Calculated properties

## Ti2AuZn6 in No. 65
r2SCAN results
field gradient Vzz (Au): 7.63 ×10²¹ V/m²
field gradient's asymmetry (Au): 0.16

## La3AuAl3 in C2/m
r2SCAN results
field gradient Vzz (Au): 16.5 ×10²¹ V/m²
field gradient's asymmetry (Au): 0.28
quadrupole coupling size (Au): 218 MHz
highest NQR line (Au): 111 MHz

## La3PtTe2 in No. 139
r2SCAN+rVV10 results
field gradient Vzz (Pt): 69.1 ×10²¹ V/m²
field gradient's asymmetry (Pt): 0.00

## Ta2Nb5Au in No. 139
r2SCAN results
field gradient Vzz (Au): -0.43 ×10²¹ V/m²
field gradient's asymmetry (Au): 0.00

## Cs4HgCl6 in No. 128
r2SCAN+rVV10 results
field gradient Vzz (Hg): -42.2 ×10²¹ V/m²
field gradient's asymmetry (Hg): 0.00

## AgAuSn6 in R-3
r2SCAN results
field gradient Vzz (Au): 14.3 ×10²¹ V/m²
field gradient's asymmetry (Au): 0.01
quadrupole coupling size (Au): 190 MHz
highest NQR line (Au): 94.8 MHz

## Ba6Rh2PdAu in R3
r2SCAN results
field gradient Vzz (Au): -12.0 ×10²¹ V/m²
field gradient's asymmetry (Au): 0.00

## Sc4Rh2AuIn in No. 166
r2SCAN results
field gradient Vzz (Au): 3.57 ×10²¹ V/m²
field gradient's asymmetry (Au): 0.00
quadrupole coupling size (Au): 47.3 MHz
highest NQR line (Au): 23.6 MHz